Simulation summary

SrMgCuGe2 (space group I-4m2, No. 119) / r2SCAN / absorption of a small sphere in water (400 to 700 nm): 14 μm²/μm³ / absorption of a small sphere in water (700 to 1350 nm): 9.7 μm²/μm³
LaYRhPd (space group Amm2) / r2SCAN / nearest neighbours (La–Rh): 2.71 Å / nearest neighbours (Rh–Pd): 2.95 Å / nearest neighbours (Y–Pd): 2.97 Å